r2SCAN+rVV10 gives BaHg2S3 (C2) a mass density of 6.20 g/cm3, a decomposition energy ΔE$_{d}$ (compound minus competing phases) of 77 meV atom⁻¹ and a cohesive energy (E$_{coh}$) of 3.10 eV atom⁻¹.
When MgGeO3 (R-3) is measured, the density is 4.97 g/cm³ (ilmenite). r2SCAN+rVV10 predicts that MgGeO$_{3}$ ilmenite has a mass density of 5.00 g/cm3, a decomposition energy ΔE$_{d}$ (compound minus competing phases) of 0 meV atom⁻¹ and a cohesive energy (E$_{coh}$) of 5.29 eV atom⁻¹.
r2SCAN+rVV10 gives CoNi$_{24}$Bi$_{15}$S$_{16}$ (Pm, #6) a mass density of 8.51 g/cm3, a cohesive energy (E$_{coh}$) of 4.06 eV atom⁻¹ and a N(E$_{F}$) of 0.33 per eV per atom.
r²SCAN gives La$_{2}$TeO$_{6}$ (P2/c, #13) a mass density of 6.31 g/cm3 and a cohesive energy (E$_{coh}$) of 5.70 eV atom⁻¹.
r2SCAN+rVV10 gives Mg$_{3}$Si$_{2}$Te$_{6}$ (P$\bar{3}$1c, #163) a mass density of 4.70 g/cm3, a decomposition energy ΔE$_{d}$ (compound minus competing phases) of -12 meV atom⁻¹ and a cohesive energy (E$_{coh}$) of 3.35 eV atom⁻¹.
r2SCAN+U gives VMoO$_{5}$ (P4/n, #85) a mass density of 4.01 g/cm3.
r2SCAN+D4 gives Au2Hg (Cmcm) a mass density of 16.55 g/cm3, a decomposition energy ΔE$_{d}$ (compound minus competing phases) of 42 meV atom⁻¹ and a N(E$_{F}$) of 0.30 per eV per atom.
r²SCAN gives LiCuO2 (C2/m) a mass density of 4.58 g/cm3, a decomposition energy ΔE$_{d}$ (compound minus competing phases) of 26 meV atom⁻¹ and a cohesive energy (E$_{coh}$) of 4.04 eV atom⁻¹.
r²SCAN gives Sc2AuAl3 (P4332) (no spin) a mass density of 5.71 g/cm3, a cohesive energy (E$_{coh}$) of 4.37 eV atom⁻¹ and a N(E$_{F}$) of 0.779 per eV per atom.
r²SCAN predicts that La$_{3}$ZnAlO$_{7}$ (P6$_{3}$, #173) has a mass density of 6.18 g/cm3, a decomposition energy ΔE$_{d}$ (compound minus competing phases) of 62 meV atom⁻¹ and a cohesive energy (E$_{coh}$) of 6.31 eV atom⁻¹.
r²SCAN predicts that La$_{32}$O$_{31}$Se$_{8}$S$_{16}$F (Pmm2, #25) has a mass density of 5.61 g/cm3, a decomposition energy ΔE$_{d}$ (compound minus competing phases) of 15 meV atom⁻¹ and a cohesive energy (E$_{coh}$) of 6.36 eV atom⁻¹.
r²SCAN predicts that Hf$_{2}$WB$_{6}$ (R$\bar{3}$m, #166) has a mass density of 11.85 g/cm3, a decomposition energy ΔE$_{d}$ (compound minus competing phases) of 100 meV atom⁻¹, a cohesive energy (E$_{coh}$) of 7.16 eV atom⁻¹ and a N(E$_{F}$) of 0.25 per eV per atom.